DFT results

Task: estimate the r²SCAN + spin-orbit coupling result for HfZr2Pd4As4 (No. 6) (remark: The undoped crystal's own electrons and holes change the coefficient by 10 μV/K or more up to 10²⁰ per cm³ at 300 K, up to 10²¹ at 600 K and up to 10²¹ at 900 K, and the second set's often at heavier doping and lower temperature too. Those values, of which some even have their sign reversed, hang on the overlap, and on giving electrons and holes the same relaxation time. r2SCAN can close a real gap. HSE06 gives these bands no gap).
Answer: intrinsic S at room temperature (DOS scattering model) 7 μV K⁻¹, intrinsic S at T = 600 K (DOS scattering model) 12 μV K⁻¹ and intrinsic S at T = 900 K (DOS scattering model) 17 μV K⁻¹